Calculations on BOF [Pca21] with r2SCAN yield a bulk modulus of 35 GPa.

Calculations on Ca2NdN2Cl [P-3m1] with HSE06 (remark: 4f levels left out) yield a theoretical least direct gap of 2.15 eV and a theoretical band gap with spin-orbit coupling of 2.11 eV.

With r2SCAN, we obtain for La2Pt2O7 [Fd-3m] a density of 8.85 g/cm³, an energy above competing phases of 1 meV/atom and a cohesive energy of 5.68 eV/atom.

With r2SCAN, we obtain for NaB13C2(101) surface [Imma] a surface energy of 2.71 J/m².

With RPBE, we obtain for LiCo3O6(001) surface [C2/m] (remark: relaxed again to a volume 9% larger than its try's) an adsorption energy of O by RPBE of 3.45 eV.

Calculations on Mg2V2C(0001) surface [P-3m1] with LDA yield a work function of 4.24 eV.

Calculations on ZrGeSb [P4/nmm] with r2SCAN yield a shear modulus of 79 GPa and a Young's modulus of 190 GPa.

Calculations on Sc4V6C9 [P2/m] with r2SCAN yield an energy of formation of -0.56 eV per atom.

With r2SCAN, we obtain for Lu4Ge3 [I-43d] a volume of 22.6 Å³ per atom.

Calculations on Ba3Pb2O3 [P4/nmm] with r²SCAN+rVV10 yield a bulk modulus of 64 GPa.

With PBEsol, we obtain for Ca2SnGeN4 [I-4] a binding energy of a hydrogen-like donor of 19.6 meV, an orbital radius of a hydrogen-like donor of 24.3 Å and a static permittivity that screens a point charge of 15.2.

With LDA, we obtain for the (10-17) surface of La2Pt6Si [R-3m] a work function of 4.81 eV.

With r2SCAN, we obtain for Pd6Ge2Te(011) surface [Pnma] an adsorption energy of whole H2 in r2SCAN of -0.30 eV.

Calculations on RbCu2TaSe4 [I-4m2] with r²SCAN+rVV10 yield a mean surface energy of the equilibrium shape of 0.27 J/m², a share of the equilibrium shape on its main form of face of 80 %, a flatness of the equilibrium shape of 1, an elongation of the equilibrium shape of 2.31 and a formation energy of a 5 nm particle of -0.742 eV per atom.

Calculations on ZnSiO2(OH)2(010) surface [C2] with r²SCAN+D4 (remark: may be polar) yield a surface energy of 0.77 J/m².

Calculations on TaGa2Si [Cmmm] with PBEsol yield a theoretical band gap of 0.00 eV.